DFT results

At the r²SCAN level, FeCoNi3 (Cmcm) shows a net moment of 1.38 μB/atom.
According to WC, the (010) surface plane of MgInBi (Pnma, orthorhombic) (film thickness 10.0 Å) (remark: doubtful: it includes the strain energy of another functional's geometry) has a surface energy of 0.54 J/m2.